DFT results

Q: What does DFT-PBEsol give for Mg2Hf2Pd (I4/mmm)?
A: The formation enthalpy is -0.15 eV atom⁻¹.